Q: What does PBEsol give for tetragonal Ge2Nb2Y [I4/mmm]?
A: The N(E) within ~0.2 eV of EF is 0.313 states/eV per atom, the stiffness matrix element C11 is 147.2 GPa, the stiffness matrix element C12 is 151.3 GPa, the stiffness matrix element C13 is 85.81 GPa, the stiffness matrix element C33 is 268.2 GPa and the stiffness matrix element C44 is 83.35 GPa.

Task: estimate the HSE12 result for tetragonal AuCdGe2La [I-4m2].
Answer: N(E) within ~0.2 eV of EF 0.365 states/eV per atom

Task: estimate the PBEsol result for TaNbMo2 [P4/mmm].
Answer: N(E) within ~0.2 eV of EF 0.620 states/eV per atom, Fermi velocity averaged over the Fermi surface 6.923 10⁵ m/s, GH 88.67 GPa, VRH-averaged elastic modulus E 236.8 GPa, stiffness matrix element C11 410.1 GPa and stiffness matrix element C12 160.1 GPa

Task: estimate the HSE06 result for hexagonal C2SSeV4 [P-6m2].
Answer: N(E) within ~0.2 eV of EF 0.144 states/eV per atom, GH 80.87 GPa, VRH-averaged elastic modulus E 214.5 GPa, stiffness matrix element C11 295.5 GPa, stiffness matrix element C12 207.9 GPa and stiffness matrix element C13 122.7 GPa